r2SCAN+rVV10 predicts that 3/4-ML F-covered AlN(0001) (ML = one F per top Al) after uptake of 8.0 HF per nm² (in-plane supercell area: 1.00 nm2) (remark: a rebuilt layer, which a real surface needn't reach; the polar slab has an unscreened field) has an initial average length of the back bonds to fluorine and nitrogen left intact by the modification, for surface aluminum that binds 1 of the introduced fluorine atoms of 1.877 Å.